Calculations on ZrTaNbMoS8 [Cm] with optB88-vdW yield a DOS near E_F (about ±0.4 eV) of 0.547 states/eV per atom.
Calculations on ZnInSbTe [R3m] (in the ZnInAsTe lattice) with LDA yield a harmonic mean of the directional hole effective masses of 0.122 m₀.
With HSE03, we obtain for Li5HCl4 [I4/mmm] (under uniaxial strain of +1% in the [110] direction) a calculated bandgap of 5.60 eV.
Calculations on ZrNbSe2Te2 [P3m1] with PBEsol+DMFT yield a largest screened d-shell local moment in the paramagnetic phase of 0.284 μB, a largest equal-time local magnetic moment of any d shell of 1.769 μB and a ratio of the quasiparticle effective mass to the band mass of 1.153.
Calculations on HfTaGe [I4/mmm] with MACE-MPA-0 (machine-learned potential) yield a volume of 18.4 Å^3/atom.
Calculations on CsScSe2 [C2/c] with PBEsol yield a harmonic mean of the directional hole effective masses of 1.287 m₀, a Voigt–Reuss–Hill shear modulus of 6.45 GPa, a Hill-averaged Young's modulus of 16.86 GPa, a Poisson's ratio (Voigt–Reuss–Hill average) of 0.307 and a polycrystalline longitudinal elastic wave velocity v_l of 2.450 km s⁻¹.
Calculations on BeHg3S4 [R3m] with HSE06 yield a calculated bandgap of 1.01 eV.
With PET-OMat-S (machine-learned potential), we obtain for Co2NiCu2 [C2/m] a minimum optical phonon frequency ω_min at the Γ point (imaginary modes negative) of 140.4 cm⁻¹.
With PBEsol, we obtain for SiO2 [P21] (+4.5% shear strain between [100] and [010]) a harmonic mean of the directional hole effective masses of 2.319 m₀, a strain energy of 2.239 meV atom⁻¹ and a τ of 1.032 GPa.
With M06-SX, we obtain for MgHg5Te6 [P3m1] (under uniaxial strain of +1% in the [11-20] direction) a calculated bandgap of 0.38 eV.
With PBEsol+DMFT, we obtain for Mg2CrTaN4 [P2/m] (under uniaxial strain of +0.75% in the [100] direction) a calculated bandgap of 0.85 eV.
With SOGGA11, we obtain for Rb4F3Br [Pmmm] (remark: doubtful) a harmonic mean of the directional hole effective masses of 7.390 m₀.
With r2SCAN, we obtain for AgAlPbSe4 [I-4] a volume of 28.3 Å^3/atom.
With HSE06, we obtain for Nb4CrCuB4 [P4/m] a bulk modulus K of 266 GPa.
With PBEsol, we obtain for Y2Ni2Al [Immm] a formation enthalpy of -0.54 eV/atom.
Calculations on SrCd2As2 [P-3m1] (+1.6% uniaxial strain along [0001]) with TPSS yield a volume of 26.4 Å^3/atom.
Calculations on C12H8N2S4 [P-1] with r2SCAN+D3(BJ)-ATM yield a formation enthalpy of 0.03 eV/atom.
Calculations on Li2HgSiSSe3 [P1] (ordering with P1 symmetry, 50% of pairs unlike) with HSE06 yield a calculated bandgap of 2.13 eV.
With rev-vdW-DF2, we obtain for NbWS3Se [R3m] a cell parameter a of 3.275 Å, a unit-cell parameter c of 36.90 Å, a density ρ of 6.567 g/cm³ and an average nearest-neighbour interatomic distance of 2.467 Å.
With MACE-MPA-0 (machine-learned potential), we obtain for ZrAu8 [I4/mmm] a bulk modulus K of 130 GPa.
With SevenNet-0 (machine-learned potential), we obtain for Zr4C3O [R-3m] a volume of 12.9 Å^3/atom.
Calculations on Co6PtNi [Pmm2] with LDA (VWN) yield a DOS near E_F (about ±0.2 eV) of 0.982 states/eV per atom, a spin polarization near the Fermi level of -62.85 % and a largest single-site spin moment (m_max) of 1.726 μB.
Calculations on LiVRuSi [F-43m] with HSE06 yield a formation enthalpy of -0.65 eV/atom.
Calculations on V2RhPt [Cmmm] with TM yield a volume of 13.7 Å^3/atom.